First-principles data

formula & space group & method & result \\
\hline
Cs2V2Te2S & Cmmm & r²SCAN+rVV10 & V/N 30.8 Å³/atom \\
antiperovskite SnCa$_3$O & Pm$\bar{3}$m & HSE & theoretical VBM–CBM gap 0.37 eV \\